First-principles data

DFT (r2SCAN) predicts that a H–Al defect pair (H_{i}–Al_{Zr}) in HfZrO4 (Pc) (net spin 1 μB at charge -1 and 0 μB at charge -2, in a metastable form at charge -2) (remark: one charge is never the lowest (negative U); one charge would lose its carrier to a band; such energies were too low in their lab check) has a vertical excitation energy from the defect level to the CBM, initial charge state -2 of 0.60 eV.
DFT (r2SCAN) predicts that a Ni interstitial defect (Ni_{i}) in monoclinic HfO2 (net spin 1 μB at charge +3 and 0 μB at charge +2) (remark: the host also self-traps holes; such energies were too low in their lab check) has a vertical optical transition energy for hole ionization at q = +3 of 0.99 eV.